We ran r2SCAN on Hf2NiGe2 (C2/m) and found that its colour CIELAB (L*) is 76, its colour CIELAB (a*) is -1, its colour CIELAB (b*) is 6 and its colour CIELAB (C*) is 6.
When ZrTiV4 (I-4m2) is calculated with r2SCAN, the colour CIELAB (L*) is 83, the colour CIELAB (a*) is -1, the colour CIELAB (b*) is 0.00 and the colour CIELAB (C*) is 1.
We ran r2SCAN on YRh6Ge3Si (P-6m2) and found that its colour CIELAB (L*) is 76, its colour CIELAB (a*) is 4, its colour CIELAB (b*) is -1 and its colour CIELAB (C*) is 4.
We ran r2SCAN on ordered Hf0.5Zr0.5Rh (Cmcm) and found that its colour CIELAB (L*) is 75, its colour CIELAB (a*) is 0.00, its colour CIELAB (b*) is 7 and its colour CIELAB (C*) is 7.